DFT results

formula & symmetry & system & functional & remark & E_form [eV] \\
\hline
orthorhombic Ge1 Rh5 Sc6 & Immm & point defect Ge_Rh^0 (site 3 of 3), 24-atom supercell, elemental reference states & HSE06 hybrid DFT & doubtful: it includes the strain energy of another functional's geometry & 1.25 \\